{"compound": "PbSbAsO6", "space_group": "P312", "method": "HSE06 hybrid DFT", "remark": "doubtful: it includes the strain energy of another functional's geometry", "energy relative to the composition-weighted average of PbSb₂O₆ and PbAs₂O₆ in their P3̄1m forms [meV atom⁻¹]": 14.36}